Simulation summary

* CrW3Ta4 (space group P4/mmm): DFT-r2SCAN Cr local moment 1.02 Bohr magnetons
* AlFe14Cr (space group P4/mmm): DFT-r2SCAN Cr local moment -2.66 Bohr magnetons, Al local moment -0.14 Bohr magnetons